Computed values

| formula | symmetry | case | method | ionization potential [eV] | measured |
|---|---|---|---|---|---|
| α-Rb2Te | Pnma | (010)-oriented surface, thickness t = 11.0 Å | HSE06 | 3.63 | Rb2Te (phase not stated): ionisation energy 3.7 eV (photoemission threshold) |
| Cd3Hg2SeTe4 | R3m | (11-20) surface, 4.5 Å film | N12-SX | 5.50 | - |
| orthorhombic Sr2GeO4 | Fddd | (010)-oriented surface, thickness t = 10.4 Å | r2SCAN+D3(BJ)-ATM | 5.36 | - |
| Cs2KI3 | P-3m1 | (11-20) surface, 10.5 Å film | r2SCAN+D3(BJ)+SOC | 5.23 | - |
| Mg2STe | I-42d | (110) surface, 4.3 Å film | PBEsol | 6.17 | - |
| CaAg2GeS4 | I222 | (100) surface, 6.8 Å film | PBEsol | 5.67 | - |
| RbK2P | Fm-3m | (110) surface, 8.4 Å film | HSE06 | 2.72 | - |
| orthorhombic TiCl2 | Fmm2 | nanosheet, 2-layer-thick film | rev-vdW-DF2 | 4.44 | - |